Simulation summary

Calculations on the protolytic elimination of HCl from CuCl + HCOOH to form Cu(HCOO) in the gas phase with PBE0-D3(BJ)//ωB97X-D3(BJ) (remark: the same calculation in ωB97M-V missed its lab check on transition metals' reaction enthalpies) yield a reaction enthalpy ΔH_r (298 K) of 47.7 kJ/mol.